First-principles data

HSE06 run on Mg3Nb6O11 (P-3m1) finished: computed energy gap = 1.22 eV